First-principles data

crystal; symmetry; case; method; remark; effective mass of electrons [m0]
monoclinic ditantalum pentoxide (Ta2O5); C2/m, monoclinic; biaxial ε∥ = +1%, (100) plane; optB86b-vdW; -; 0.73
marcasite FeS2; Pnnm; -2% biaxial strain in the (001) plane; PBEsol; -; 1.47
MgCdGa4O8; F-43m; -; AM05; -; 0.24
monoclinic Sn2OF2; C2/m, monoclinic; biaxial ε∥ = -1%, (001) plane; r²SCAN+rVV10; -; 0.56
cubic caesium tin chloride; -; -; PBEsol; -; 0.14
orthorhombic ordered Ba0.5Sr0.5ZrO3; Amm2, orthorhombic; biaxial ε∥ = +4.5%, (001) plane; PBE; -; 0.48
orthorhombic ordered Si0.5Ge0.5; Imm2, orthorhombic; -; GFN1-xTB (tight binding); doubtful: the gap is so narrow that the bands may be inverted; 0.26
K2CuSb; Cmcm; -2% biaxial strain in the (001) plane; PBEsol; -; 0.43